First-principles data

Formula; System; Functional; Remark; Ionisation energy [eV]
WSSe; sheet, +1.5% uniaxial strain along a shortest lattice vector, other dimensions held; WC; doubtful; 5.06